DFT results

With MACE-MPA-0 (machine-learned potential), we obtain for Pb2CGe (P6_3mc) (uniaxial [1-100] strain of +2.4%) an elastic strain energy of 2.010 meV atom⁻¹ and a uniaxial stress (+ tensile, − compressive) of 1.106 GPa.
With DFT (LDA), we obtain for Sn2PtSe6 (P-3m1) (uniaxial [11-20] strain of +2.4%) an elastic strain energy of 3.280 meV atom⁻¹ and a uniaxial stress (+ tensile, − compressive) of 1.959 GPa.
With PET-OMat-S (machine-learned potential), we obtain for cubic silver oxide (ε_biax = -1% in the (001) plane) an elastic strain energy of -0.094 meV atom⁻¹ and a mean in-plane stress σ∥ (positive = tensile) of 0.079 GPa.
Calculations on RuRh (R-3m) (ε_biax = -1.5% in the (11-20) plane) with revTPSS (remark: doubtful) yield an elastic strain energy of 14.33 meV atom⁻¹.
With GFN1-xTB (tight binding), we obtain for ordered Ga0.5Al0.5P (R3m) (ε_biax = -4.5% in the (0001) plane) an elastic strain energy of 36.38 meV atom⁻¹ and a mean in-plane stress σ∥ (positive = tensile) of -6.163 GPa.
With PET-OMat-S+D3(BJ) (machine-learned potential), we obtain for PbZrO3 (lead zirconate) (Pnma) (uniaxial [010] strain of +2%) an elastic strain energy of 2.779 meV atom⁻¹ and a uniaxial stress (+ tensile, − compressive) of 3.131 GPa.
Calculations on Rb2PtCl4 (rubidium tetrachloroplatinate) (P4/mmm) (+3% uniaxial deformation along [110], cell otherwise fixed) with DFT-PBE yield an elastic strain energy of 2.142 meV atom⁻¹ and a uniaxial stress (+ tensile, − compressive) of 0.692 GPa.
Calculations on TiMo3Co8 (P-4m2) (ε_biax = +2% in the (001) plane) with DFT-PBEsol (remark: doubtful) yield an elastic strain energy of 11.28 meV atom⁻¹.